formula & symmetry & system & theory & remark & result \\
\hline
amorphous oxide with a metal composition of In:Ga:Zn = 2:1:2 & - & O atom (bonded to 2 In and 1 Zn; 1.98 Å from the defect) at interstitial H (charge +1; as a hydroxyl; nearest metals Zn at 2.4 Å, Zn at 2.5 Å, Zn at 2.5 Å, In at 2.6 Å and In at 3.0 Å) & HSE06 on r2SCAN geometries & such values missed their lab check; a learned potential made the glass; includes a lasting rearrangement of the glass & ¹⁷O quadrupole coupling C_Q (eQV_zz/h) 5.24 MHz \\
bare bixbyite In2O3(111) & - & Si atom (in Cl3Si; bonded to 3 Cl, and to O of the surface) of reacted SiCl4 (split into Cl3Si (on O) and Cl (on In)), coverage 0.56 per nm² & r2SCAN ΔSCF on r2SCAN+rVV10 geometries & its lab check passed, but had no case like this; other products may be lower & Si 2p3/2 binding energy (referenced to the vacuum level of the adsorbate-free surface, calibrated to one measured line) 108.83 eV \\
amorphous InGaZnO4 with 6.9 OH per nm² & - & band of the umbrella of CH3 bonded to C (2 modes per cell) at the reacting site before the step O-AlMe(OiPr)* + H2O → O-Al(OH)(OiPr)* + CH4 (earlier: AlMe2(OiPr) monomer binds at O-H and loses Me as CH4), 1.2 nm² cell & r2SCAN+rVV10 & not checked against measurements; one small patch, and a learned potential made the glass & out-of-plane IR intensity per cell 5.6 km/mol \\
ZnO & P6_3mc & wurtzite structure, in hydrostatic tension & r2SCAN & - & Zn-O bond length (most elongated bond) at an average linear strain of 10% 2.182 Å; Zn-O bond length (most elongated bond) at an average linear strain of 10.2% 2.241 Å \\
wurtzite GaN & P63mc & In on Ga's site next to Mn on Ga's site, charge +2, spin 1, about C1 symmetry, nucleus: Ga with 4 N at 1.92 to 2.05 Å, 3.19 Å from the atom with the most spin & PBEsol on HSE06 geometries & the isotropic part lacks core polarization & isotropic hf interaction constant a of ⁶⁹Ga 25.6 MHz; Ga-69 dipolar hyperfine constant A_dip (A∥ = A_iso + 2A_dip) 2.54 MHz \\
B on Si's site with added H near the interface of pseudomorphic Si0.75Ge0.25 on Si(001) & - & 3.4 Å into the Si0.75Ge0.25 from interface 1 & r2SCAN & one site in one model; one charge is only metastable; the passivant doesn't stay bonded at the defect; its rebonding leaves an atom further out short of a bond; the same calculation in HSE06 missed its lab check & 0/-1 CTL relative to the Si0.75Ge0.25 VBM 1.29 eV \\
bare (-111) surface of monoclinic HfO2 & - & surface Hf atom (bonded to 6 O, and to N of the adsorbate; 1.1 Å below the adsorbate-free surface's top heavy atom; one of 2 alike) beside the adsorbed product of the step Hf(NMe2)3* → Hf(NMe2)2* + NMe2* (earlier: Hf(NMe2)4 dissociates at its bond to NMe2), coverage 0.76 per nm² & PBEsol ΔSCF on r2SCAN+rVV10 geometries & its lab check passed, but had no case like this; its calibration, in a metal, may not carry over; the product may have lower forms; less sure for a transition metal in a compound & Hf 4f7/2 binding energy (referenced to the vacuum level of the adsorbate-free surface, calibrated to one measured line) 20.95 eV \\
polar orthorhombic (Pca21) Hf0.5Zr0.5O2 with Ti on 12.5% of the cation sites & - & (001) film at +2% biaxial strain, one quasi-random Hf14Zr14Ti4O64 cell, uniform polarization reversal with the polar and spacer layers swapping roles & LDA & the same calculation in r2SCAN+rVV10 missed its lab check; real films switch at far lower fields & theoretical intrinsic coercivity from the steepest slope of the polarization-reversal path, forward 39.8 MV/cm; intrinsic coercive field from the maximum slope of the switching path, backward 26.1 MV/cm \\
silyl-transfer reaction GeCl4 + Si2Cl6 → GeCl3SiCl3 + SiCl4 in the gas phase & - & - & ωB97X-D3(BJ) & - & distance between the newly bonded Ge and Si atoms in the first product 2.35 Å; Mayer bond order of the first product's new germanium–silicon bond 0.85; partial atomic charge (Hirshfeld) on Ge in product 1 0.31 e; Si-Cl distance (new bond, second product) 2.02 Å; Mayer's bond order for the new silicon-chlorine bond in the second-listed product 1.25; q_Hirshfeld(Si) in product 2 0.34 e \\
clean (0001) surface of β-Si3N4 & - & surface N atom (bonded to 2 Si, and to Ga of the adsorbate; 0.2 Å below the adsorbate-free surface's top heavy atom) beside intact adsorbed GaEt3, coverage 0.67 per nm² & r2SCAN ΔSCF on r2SCAN+rVV10 geometries & its lab check passed, but had no case like this; the surface is metastable, as it has a lower form; partly dissociated, with a bond stretched by over 18%; at best metastable, as a reacted form is lower & N 1s binding energy (referenced to the vacuum level of the adsorbate-free surface, calibrated to one measured line) 402.96 eV; ΔBE(N 1s) vs. the substrate peak 0.33 eV; initial-state contribution to the N 1s core-level shift relative to the substrate peak 0.49 eV; final-state term of ΔEB(N 1s) relative to the substrate peak -0.16 eV \\
baddeleyite (ZrO2) & - & pair made of Ta replacing Zr and Sc replacing Zr (Ta_Zr–Sc_Zr), in its lowest form at each charge & HSE06 & not checked against measurements & relaxation volume for q = -1, EF at the VBM -2.6 Å^3; relaxation volume for q = -1, EF at the CBM -2.1 Å^3 \\
SiO2 on a 4H-SiC(11-20) substrate & - & C atom (bonded to 1 C at 1.57 Å and 3 Si at 1.93 to 1.95 Å; 1.7 Å from the defect's centre; 3.9 Å into the 4H-SiC from the interface) at a Si vacancy (charge +1; spin moment 1 μB; 5.3 Å into the 4H-SiC from the interface) in a stack & r2SCAN ΔSCF on HSE06 geometries & atoms' shifts narrowly missed their lab check; one small model of the interface; the mean of any spin-split line; atoms move off their sites & C 1s core-level shift (CLS) referenced to the average binding energy inside the 4H-SiC with the defect absent 1.21 eV \\
N_i near the SiO2/Si3N4 interface & - & 1.1 Å into the amorphous SiO2 from interface 2, bonded to 1 N + 1 Si at charge +1, bonded to 3 Si at charge -3 & HSE06 & one site in one model; a metastable level; this method missed its lab check & unrelaxed trap level (0 → -1, initial-state geometry) above the valence band top of amorphous Si3N4 2.04 eV; reorganization energy in the final charge state, q = 0 → -1 1.52 eV; mass-weighted displacement ΔQ between charge states 0 and -1 1.8 amu^½ Å \\
bare Ta(110) & - & reaction HfCl4 → HfCl3* + Cl* (dissociative adsorption), 1.23 nm² cell & r2SCAN+rVV10 & this method missed its lab check on barriers; a lower path may exist; no saddle was found; the barrier from the intact adsorbed state is unknown & activation barrier relative to the start of the reaction pathway 0.00 eV \\
tetragonal P42/nmc ZrO2 with Ba substituting 6.25% of the cation sites and charge-compensating vacancies on 3.12% of the O sites & - & clamped to the polar phase's (111) plane at -2% biaxial strain, in its own lowest orientation, one quasi-random Zr30Ba2O62 cell & HSE06 on r2SCAN+rVV10 geometries & not checked against measurements; the tetragonal cell is distorted, and is tetragonal only on average & theoretical Eg (counting any defect levels) 5.32 eV \\
Ag at the Σ3(112)[1-10] symmetric tilt GB in fcc Ir & - & substituting for Ir, 1.38 solute atoms per nm² & LAK + Landauer transport & the same calculation in r2SCAN missed its lab check on pure metals' clean boundaries; may not be converged & segregation-induced change in GB specific resistance 0.010 fΩ m²; area-specific resistance 0.613 fΩ m²; average electron reflection coefficient 54.6 %; G/A (Landauer) 0.8905 ×10¹⁵ S/m² \\
HfZrO4 & Pc & C on O's site next to La on Zr's site, polar orthorhombic phase, Hf and Zr in alternate (001) planes, charge 0, spin 1/2, on the O site with 1 Hf and 2 Zr at a mean 2.11 Å, about C1 symmetry, nucleus: O with 2 Hf at 2.05 to 2.15 Å and 1 Zr at 2.14 Å, 2.86 Å from the atom with the most spin & HSE06 & - & isotropic part of the ¹⁷O hyperfine tensor -9.81 MHz; ¹⁷O anisotropic hfi parameter (A∥ − a)/2 -3.07 MHz; ¹⁷O quadrupolar coupling constant CQ 2.16 MHz; ηQ 0.23; Voronoi spin population of the atom 0.022 electrons; s-projected spin magnetization within the atom's PAW sphere 0.001 electrons \\
amorphous indium gallium oxide with an atomic In:Ga ratio of 1:1 & - & Ga atom (bonded to 5 O; 3.81 Å from the defect) at an O vacancy (charge 0; the missing O was bonded to 3 Ga; nearest metals Ga at 1.4 Å, Ga at 1.9 Å, Ga at 2.3 Å, In at 3.4 Å and Ga at 3.7 Å) & HSE06 on r2SCAN geometries & such values missed their lab check; a learned potential made the glass & ⁷¹Ga quadrupolar coupling constant C_Q 9.4 MHz \\
interstitial hydrogen close to the interface of o-HfO2(100) with amorphous Al2O3 & - & 0.2 Å into the amorphous Al2O3 from interface 1, bonded to 1 O at charge +1, bonded to 2 Al at charge -1, Fermi level at the VBM of orthorhombic HfO2, against H2 molecules & r2SCAN & one site in one model; its depth differs with its charge; not checked against measurements & E_f (q = -1) 4.07 eV \\
GeSe2 in the amorphous state & - & reaction Ge-Se + NH3 → Ge-NH2 + H-Se of one molecule with one Ge-Se bond, at one 2.4 Å bond picked for a low transition state, with the attacked Ge bonded to 4 Se, and the leaving Se to 2 Ge at an angle of 79° to the bond & transition-state theory on r2SCAN+rVV10 & not checked against measurements; a learned potential made the glass; may be several orders of magnitude too high; a higher saddle may lie on the way; no tunnelling or back reaction & log₁₀ k (k in s⁻¹, from the reactant complex, 25 °C) 1.7; log₁₀ k_eff (effective rate per bond in s⁻¹, equilibrium with 1 bar gas, 25 °C) 1.4 \\
the aqueous equilibrium [In(C2HO4)(H2O)5]²⁺ ⇌ [In(C2O4)(H2O)4]⁺ + H2O + H⁺ & - & ligand, in any protonation state: oxalate & ωB97M-V/SMD//B3LYP-D4 with no outer waters and a literature proton hydration energy & this method missed its lab check; the method's mean absolute error on like measurements is 4.1 log units & acid ionization constant (pK_a) at 25 °C -7.1; ΔG°_rxn(25 °C) -40.8 kJ mol⁻¹ \\
H interstitial in amorphous In-Sn-O (In:Sn = 5:1) & - & mean over samples & HISS & a learned potential made the glass; not checked against measurements & E_CBM − ε(+1/-1) for the lowest-energy site at each q (hydride only at q = -1) -1.08 eV \\
amorphous oxide with a metal composition of In:Ga:Zn = 5:1:6 & - & Zn atom (bonded to 4 O; 3.08 Å from the defect) at interstitial H (charge -1; as a hydroxyl; nearest metals Ga at 2.4 Å, In at 2.5 Å, Ga at 2.5 Å, Zn at 2.6 Å and Zn at 2.6 Å) & LAK on r2SCAN geometries & such values missed their lab check; a learned potential made the glass; it may ionize in a larger cell; metals trap two of the electrons, and in HSE06 such forms are almost never as stable as charge +1; includes a lasting rearrangement of the glass; the sign means little, as η is near 1 & C_Q(⁶⁷Zn) 20.1 MHz \\
amorphous oxide with a metal composition of In:Ga:Zn = 3:2:1 & - & In atom (bonded to 6 O; 3.95 Å from the defect) at an O vacancy holding one H (charge -1; as H on metal; the missing O was bonded to 2 In, 1 Ga and 1 Zn; nearest metals Zn at 1.8 Å, Ga at 2.0 Å, In at 2.2 Å, In at 2.6 Å and In at 3.3 Å) & HSE06 on r2SCAN geometries & such values missed their lab check, which had only other elements; a learned potential made the glass; it may ionize in a larger cell; metals trap two of the electrons, and in HSE06 such forms are almost never as stable as charge +1; includes a lasting rearrangement of the glass & ¹¹⁵In nuclear quadrupole coupling constant (C_Q) 152 MHz \\
NiCl2(10-14) & - & ligand transfer Cl* + Ga(CH3)3 → CH3* + GaCl(CH3)2, which hands CH3 to a top Ni atom (originally bonded to 5 Cl), 1.44 nm² cell & RPBE//r2SCAN+rVV10 & r2SCAN+rVV10 missed its lab check on barriers; a higher saddle may lie on the way; a lower path may exist; its electronic state is in doubt; the product has a lower form; the saddle may be that of another motion & overall barrier including desorption (largest rise from any state to a later one) 0.89 eV \\
intermediate of the gas-phase reaction Hf(CH3O)(MeCp)2(CH3) + HOSiH2OSiH2OH → Hf(OSiH2OSiH2OH)(CH3O)(MeCp)(CH3) + MeCpH & - & singlet, whose only reacting bonds are the old H-O and the new H-C; path: direct proton transfer from the second OH; second reactant: a molecular model of a pair of neighbouring silanols; surface modeled: silica; MeCpH: 1-methylcyclopentadiene & ωB97X-D3(BJ) & - & r_Hf–O (bond formed during the reaction) 3.19 Å; Mayer bond order for the hafnium–oxygen bond established in the course of the reaction 0.07; r_H–C (bond formed during the reaction) 1.11 Å; Mayer bond order for the hydrogen–carbon bond established in the course of the reaction 0.91; r_H–O (bond formed during the reaction) 3.45 Å; Mayer bond order for the hydrogen–oxygen bond established in the course of the reaction 0.00 \\
P diffusion along the Σ11 (113)[1-10] symmetric tilt grain boundary in fcc Cu & - & - & r2SCAN & this method missed its lab check & ΔE_seg (reference: most stable solute site in bulk Cu, negative = segregation favored) -0.24 eV \\
clean Nb(110) single-crystal surface & - & ordered monolayer of the thiol C8H18S (R-SH → RS* + ½ H2, R = octyl), 3.72 molecules per nm², 2 per cell & r2SCAN+rVV10 on rev-vdW-DF2 geometries & this kind of calculation missed its lab check; such changes were mostly too negative & change in work function after coating (Δφ) -2.04 eV \\
amorphous oxide with a metal composition of In:Ga:Zn = 1:4:1 & - & O atom (bonded to 3 Ga and 1 Zn at 1.91 to 2.17 Å), defect-free, quenched sample 7 & r2SCAN & such values missed their lab check; a learned potential made the glass & ¹⁷O quadrupole coupling C_Q (eQV_zz/h) -1.49 MHz; asymmetry parameter η of the electric field gradient tensor 0.52 \\
ZrSiO4 & I41/amd & N on O's site, charge +2, spin 1/2, about C1 symmetry & HSE06 & a lower, rearranged state exists & total spin-up minus spin-down population of the N atoms 0.80 electrons; total spin-up minus spin-down population of the O atoms 0.19 electrons; total spin-up minus spin-down population of the Si atoms 0.01 electrons; total spin-up minus spin-down population of the Zr atoms 0.00 electrons \\
aqueous-phase scission of the silicon–oxygen bond in SiF3-OSi(OH)3 (a molecular model for SiO2) by H3PO4 & - & 6 further explicit waters, etchant at 1 mol/L, an alternative to the lowest path found, associative path & r2SCAN-D4/SMD//B3LYP-D4 & this method missed its lab check & ΔG‡ at 25 °C (maximum rise in G from the reactants or any prior minimum) 40.8 kJ mol⁻¹ \\
hydroxylated (010) surface of β-Ga2O3 with terminal and bridging OH densities of 5.8 and 5.8 nm⁻², respectively & - & reaction O-GaMe2* + H2O2 → O-GaMe(OMe)* + H2O (oxidant's insertion; following O-H* + GaMe3 → O-GaMe2* + CH4; the grafted Ga is bonded to one O and one OH of the surface), 1.37 nm² cell & RPBE//r2SCAN+rVV10 & not checked against measurements & ΔE‡ (from the adsorbed state) 1.04 eV; transition-state energy relative to the separated reactants 0.88 eV; reverse barrier height with respect to the products in their adsorbed state 4.34 eV \\